Compound	Symmetry	Case	Functional	Remark	Result
KAuSi2	P4/mmm	-	optPBE-vdW	doubtful: the gap is so narrow that the bands may be inverted	mean electron effective mass 0.41 electron masses
trigonal AlAs4GaIn2	P3m1, No. 156	-	GGA-PBEsol	-	lowest optical phonon at the zone centre (negative if imaginary) 34.99 cm⁻¹; mean lattice thermal conductivity at 300 K 13.70 W/(m K); lattice thermal conductivity across the c axis at 300 K 15.52 W/(m K); lattice thermal conductivity along the c axis at 300 K 10.06 W/(m K); mean lattice thermal conductivity at 300 K with a single isotope of each element 13.77 W/(m K)
tetragonal B2NRh2Sr	I4/mmm, No. 139	-	AM05	-	density of states within about 0.2 eV of the Fermi level 0.263 states/eV per atom
orthorhombic Al2Ga2LuTi2	Imm2, No. 44	-	r2SCAN+SOC	-	calculated band gap 0.0 eV
cubic Mn7Pd	Fm-3m, No. 225	-	HISS	-	density of states within about 0.2 eV of the Fermi level 0.520 states/eV per atom; spin polarisation near the Fermi level -54.03 %; largest spin moment on one atom 4.503 μB
orthorhombic Hg2Pb5S6Se	Imm2, No. 44	constrained to the Cd5Hg2S6Se lattice	HSE06	-	calculated band gap 0.5 eV
orthorhombic AsP2Ta2Zr	Amm2, No. 38	-	GGA-PBEsol	-	resistivity at 300 K 65 μΩ cm
tetragonal AgMgZn2	P4/mmm, No. 123	constrained to the MgPdZn2 lattice	LDA	-	density of states within about 0.2 eV of the Fermi level 0.289 states/eV per atom; mean Fermi velocity 11.56 10⁵ m/s